First-principles data

- Rb3LiNp2Se6 [No. 12]: r²SCAN+rVV10 energy above hull 11 meV/atom, cohesive energy 4.11 eV/atom, density 5.54 g/cm³, formation energy with spin-orbit coupling -1.589 eV/atom
- Cu2InAl3 [No. 115]: DFT-r2SCAN unscreened plasma energy of free electrons 7.79 eV, least unscreened plasma energy over polarisations 7.40 eV, lowest plasmon 14.36 eV, sunlight absorbed by an opaque piece 30 %, daylight through a 10 nm film 25 %, width of hyperbolic range 0.00 eV